cubic diamond (C), substitutional Ag, charge -1, spin 1, about C3v symmetry, nucleus: Ag with 12 C at 1.89 to 2.57 Å, part of the defect and with the most spin | PBEsol on HSE06 geometries (remark: transition-metal guests' couplings missed their lab check; the orbital term is left out, and may be large) | axial component b of the ¹⁰⁷Ag hyperfine tensor (A_∥ = A_iso + 2b): 16.9 MHz